First-principles data

formula; space group; case; theory; calculated energy band gap [eV]
CsAuSe3; C2/c; +1.2% shear strain between [001] and [010]; DD-r2SCANH; 1.7
Pt2Zn2Ga; P-3m1; -; DFT-HSE06; 0.0
Ba₂CuAgCd₂S₅; Cm, No. 8; +2.25% biaxial strain in the (001) plane; DFT-HSE06; 1.9
Mg₄Zn₃CdIn₄; P4̄3m, No. 215; -; HSE12s; 0.0